H_i near the SiO$_2$/Si$_{0.75}$Ge$_{0.25}$(001) interface, Si$_{0.75}$Ge$_{0.25}$ coherently strained to Si, 2.0 Å into the amorphous SiO2 from interface 2, bonded to 1 O at charge +1, bonded to 1 H at charge -1 by HSE06 (remark: one site in one model; a metastable level; the defect moves or rebonds away from this site; this method missed its lab check) => thermodynamic charge transition level ε(+1/0) referenced to the Si$_{0.75}$Ge$_{0.25}$ valence band maximum 0.63 eV, E$_{CBM}$(Si$_{0.75}$Ge$_{0.25}$) − ε(+1/0) 0.28 eV, trap energy E$_T$ − E$_V$ for the +1/0 transition, with respect to the a-SiO$_2$ valence band 4.90 eV, trap depth below the conduction band of amorphous SiO$_2$, +1/0 transition 2.57 eV
S-decorated Si dangling bond with one back bond each to Ge, O and Si near the interface of the HfO$_2$/SiO$_2$ stack with Si$_{0.75}$Ge$_{0.25}$(001) coherently strained to Si, 0.6 Å into the Si0.75Ge0.25 from interface 1, the upper (001) face of Si0.75Ge0.25 against SiO2 by TASK (remark: one site in one model; a metastable level in HSE06; a lower structure may be missing; the passivant also bonds to other atoms; the defect moves or rebonds away from this site; the same calculation in HSE06 missed its lab check) => thermodynamic charge transition level ε(+1/0) referenced to the Si$_{0.75}$Ge$_{0.25}$ valence band maximum 0.12 eV
V_Ge near the interface of Si$_{0.75}$Ge$_{0.25}$ grown pseudomorphically on Si(001), 7.6 Å into the Si0.75Ge0.25 from interface 1, at a site bonded to 2 Ge + 2 Si by HSE06 (remark: one site in one model; one charge is only metastable; this method missed its lab check) => thermodynamic charge transition level ε(+2/+1) referenced to the Si$_{0.75}$Ge$_{0.25}$ valence band maximum -0.18 eV, E$_{CBM}$(Si$_{0.75}$Ge$_{0.25}$) − ε(+2/+1) 1.10 eV, (+2/+1) charge transition level above the Si VBM 0.08 eV, E$_C$ − E$_t$ (+2/+1, Si) 1.05 eV, thermodynamic charge transition level ε(+1/0) referenced to the Si$_{0.75}$Ge$_{0.25}$ valence band maximum -0.11 eV, E$_{CBM}$(Si$_{0.75}$Ge$_{0.25}$) − ε(+1/0) 1.02 eV